Calculated properties

* AuInTe2 (I-42m): r2SCAN+rVV10 shear modulus 9 GPa, Young's modulus 24 GPa
* dipotassium sulfite (#164): r2SCAN+rVV10 formation energy -1.91 eV per atom; vs experiment: formation enthalpy -266.9 kcal/mol (hexagonal)
* GeNb2O6 (#15): r2SCAN volume 12.7 Å³ per atom
* BaCu2Cd(CN)6 (#12): r2SCAN theoretical band gap 2.94 eV
* LiBaTaS4 (#82): HSE06 theoretical band gap 3.10 eV
* TiTcAl6 (#123): r2SCAN (remark: the magnetic order is undecided) largest atomic moment 0.90 μB, magnetisation 0.00 T, size of the spin polarisation at Fermi level 0.0 %, lead of parallel spins over the best other order -1 meV per magnetic atom
* MnB2O4 (#4), double counting: following, kelvin: 600: PBEsol+DMFT at 600 K magnetic ions' share of the states at the poorer edge of the gap by DMFT, taken as 0 if there is no gap or a wide band sets it 0.0 %, mean lasting moment of the Mn atoms by DMFT 4.9 μB
* LiYSe2 (#166): PBE density 4.53 g/cm³, energy above competing phases -41 meV/atom, cohesive energy 4.48 eV/atom
* NpReB4 (#55): PBEsol (remark: the magnetic order is undecided) largest atomic moment 2.42 μB, magnetisation 0.00 T, size of the spin polarisation at Fermi level 0.0 %, lead of parallel spins over the best other order -3 meV per magnetic atom
* Sr2Mn5As4F2 (#115), transition: Curie: r2SCAN fit to orders, mean field mean-field Curie temperature by the fit to orders 1341 K
* spodiosite-type Ca2CrO4Cl: r2SCAN+U formation energy -2.71 eV per atom
* Li2AuBi (#216): PBEsol (remark: metallic, and in good metals electrons carry most of the heat) Debye mean of the sound speeds 1.35 km/s, highest sound speed in any direction 3.28 km/s, lowest sound speed in any direction 0.67 km/s, acoustic impedance of a polycrystal 26.5 MRayl, least lattice thermal conductivity at 300 K by Cahill's model 0.41 W/(m K)